Formula & System & Theory & Remark & Result \\
\hline
gas-phase reaction Si(CH3)3(N(CH3)2) + SiH(NH2)3 → SiH(CH3)3 + Si(NH2)3(N(CH3)2) & second reactant: a molecular model of a hydride on nitride; surface modeled: silicon nitride & ωB97X-D3(BJ) & - & R_Si–N (reacting bond in reactant 1) 1.74 Å; Mayer bond order of the reacting Si-N bond in the first reactant 1.07; Hirshfeld stockholder charge of the first reactant's silicon atom 0.41 e; reacting Si-H bond distance in reactant 2 1.49 Å; MBO of the reacting Si–H bond in reactant 2 0.95; Hirshfeld partial charge on the Si atom of the second reactant 0.42 e \\
GaN with 25% cation-site Dy doping in the layered-hexagonal (h-BN-type) phase, layers held planar & fully relaxed, single Ga36Dy12N48 SQS & HSE06 on r2SCAN+rVV10 geometries & not checked against measurements & energy referenced to the wurtzite polymorph 326.1 meV per formula unit \\
gaseous IrCl2(OH) & name: dichloro(hydroxo)iridium & B2GP-PLYP-D3(BJ)//ωB97X-D3(BJ) & not checked against measurements; a ground state's spin is unsure; an electronic state is unsure & vertical ionization energy 9.24 eV \\
rutile titanium(IV) oxide & O vacancy, charge +1, spin 1/2, about Cs symmetry, nucleus: Ti with 6 O at 1.91 to 1.99 Å, 3.51 Å from the atom with the most spin & DD-PBE0 on HSE06 geometries & hardly checked against measurements for such a metal; the defect's images may have set the spin's place; its structure isn't quite that of the measured centre; the orbital term is left out, and may be large & axial component of the ⁴⁷Ti hyperfine tensor, (A∥ − a_iso)/2 -0.53 MHz \\